Calculated properties

trigonal ZrNb₂MoS₈ (space group #156), Ta-on-Nb substitution (site 1 of 2), on 1 of 6 sublattice sites / HSE06 (remark: doubtful: it includes the strain energy of another functional's geometry) / substitution energy E_sub: 0.0 eV
PtN2 (space group Pa-3), Y substituting for Pt, 1 in 8 / BEEF-vdW (remark: doubtful: it includes the strain energy of another functional's geometry) / substitution energy E_sub: -2.3 eV
CaYPd4In2 (space group P-6m2), W substituting for Ca, 1 in 4 / PBEsol / substitution energy E_sub: 3.6 eV
triclinic Ni₂Sn₂Sb (space group #2), As-on-Sb substitution, on 1 of 6 sublattice sites / MACE-MPA-0 (machine-learned potential) / substitution energy E_sub: -0.1 eV
Ba4PdCuZn2 (space group P-6m2), Li substituting for Zn (next to 3 Pd), 1 in 8 / r2SCAN / substitution energy E_sub: 0.5 eV
monoclinic Sc₅In₂N₇ (space group #12), Mg-on-Sc substitution (site 1 of 3), on 1 of 10 sublattice sites / r2SCAN / substitution energy E_sub: 3.5 eV
monoclinic Mg₈YAg₄ (space group #12), Li-on-Mg substitution (12-fold site), on 1 of 16 sublattice sites / SOGGA (remark: doubtful: it includes the strain energy of another functional's geometry) / substitution energy E_sub: 0.1 eV
orthorhombic WV₂IrO₈ (space group #44), Mo-on-vanadium substitution (site 2 of 2), on 1 of 6 sublattice sites / BLYP (remark: doubtful: it includes the strain energy of another functional's geometry) / substitution energy E_sub: 1.9 eV
rhombohedral La₃BiO₆ (space group #148), P-on-O substitution (site 2 of 2), on 1 of 24 sublattice sites / r2SCAN / substitution energy E_sub: 4.9 eV
tetragonal HoCoIn₅ (space group #123), Ni-on-Co substitution, on 1 of 4 sublattice sites / PBEsol (remark: doubtful) / substitution energy E_sub: -0.4 eV
beta-PdCu, Hf-on-Cu substitution, on 1 of 16 sublattice sites / PBEsol / substitution energy E_sub: -3.2 eV
La2Pt3As (space group Fmmm), Zn substituting for As, 1 in 6 / r2SCAN+D3(BJ)-ATM / substitution energy E_sub: 1.7 eV
tetragonal Zn₃Al (space group #123), Ni-on-Zn substitution (next to 4 Al and 8 Zn), on 1 of 24 sublattice sites / LDA (remark: doubtful: it includes the strain energy of another functional's geometry) / substitution energy E_sub: -1.1 eV
rhombohedral Al₇P₃As₄ (space group #160), Si-on-Al substitution (site 2 of 7), on 1 of 21 sublattice sites / r2SCAN+D3(BJ) / substitution energy E_sub: 2.2 eV
K2ZnSi2O6 (space group C2221), P substituting for O (site 4 of 4), 1 in 24 / MACE-MPA-0 (machine-learned potential) / substitution energy E_sub: 5.4 eV
La3RuIn (space group R3c), Mg substituting for In, 1 in 6 / MS1 (remark: doubtful: it includes the strain energy of another functional's geometry) / substitution energy E_sub: 1.2 eV
orthorhombic SeS (space group #19), Te-on-Se substitution (site 2 of 2), on 1 of 16 sublattice sites / HSE06+D3(BJ) (remark: doubtful: it includes the strain energy of another functional's geometry) / substitution energy E_sub: 0.1 eV
trigonal VNiSi (space group #156), Sn-on-Si substitution (next to 4 Ni and 6 V), on 1 of 12 sublattice sites / r2SCAN (remark: doubtful) / substitution energy E_sub: 1.1 eV
orthorhombic Y₅Si₃ (space group #69), Al-on-Si substitution (10-fold site), on 1 of 12 sublattice sites / r2SCAN / substitution energy E_sub: 0.7 eV
alpha-TeO₂ (space group #92), Hf-on-Te substitution, on 1 of 8 sublattice sites / vdW-DF3-opt2 (remark: doubtful: it includes the strain energy of another functional's geometry) / substitution energy E_sub: -7.3 eV
trigonal Nb₃CrAl₂C₂ (space group #156), Sn-on-Al substitution (15-fold site), on 1 of 8 sublattice sites / r2SCAN+SOC / substitution energy E_sub: 0.5 eV
tetragonal CoSn₂ (space group #140), Sb-on-Sn substitution, on 1 of 16 sublattice sites / SevenNet-l3i5 (machine-learned potential) / substitution energy E_sub: 0.2 eV
monoclinic Sn₂Ge₉Si (space group #8), Sb-on-Sn substitution (next to 4 Ge), on 1 of 4 sublattice sites / r2SCAN+rVV10 / substitution energy E_sub: 0.7 eV
rhombohedral SrSc₂FeO₆ (space group #148), Co-on-Fe substitution, on 1 of 4 sublattice sites / BEEF-vdW (remark: doubtful: it includes the strain energy of another functional's geometry) / substitution energy E_sub: 0.8 eV
cubic MgRh₂ (space group #227), Ba-on-Mg substitution, on 1 of 8 sublattice sites / PBEsol (remark: doubtful) / substitution energy E_sub: 1.0 eV
hexagonal ScTe (space group #194), Br-on-Te substitution (site 2 of 2), on 1 of 16 sublattice sites / PBEsol+SOC / substitution energy E_sub: 0.7 eV
La4Pt (space group I4/m), Zn substituting for Pt, 1 in 5 / HSE06 / substitution energy E_sub: 1.7 eV
monoclinic Pb₄Sn₃Se₂Te₅ (space group #8), Na-on-Pb substitution (site 4 of 4), on 1 of 12 sublattice sites / PET-OMAD-S (machine-learned potential) / substitution energy E_sub: -0.8 eV
trigonal YSb₄Te₇ (space group #164), Pb-on-Sb substitution (3-fold site), on 1 of 12 sublattice sites / PET-OMat-S (machine-learned potential) (remark: doubtful: it includes the strain energy of another functional's geometry) / substitution energy E_sub: -1.3 eV
In3PAsSb (space group Pm), Si substituting for As (site 1 of 2), 1 in 4 / TM / substitution energy E_sub: 1.3 eV
tetragonal Cu₅Al₄ (space group #139), Ni-on-Cu substitution (next to 4 Al and 8 Cu), on 1 of 15 sublattice sites / AM05 (remark: doubtful: it includes the strain energy of another functional's geometry) / substitution energy E_sub: -0.7 eV
trigonal Sr₃Ga₃Ge₂TaO₁₄ (space group #150), In-on-Ge substitution, on 1 of 4 sublattice sites / r2SCAN+rVV10 / substitution energy E_sub: 4.3 eV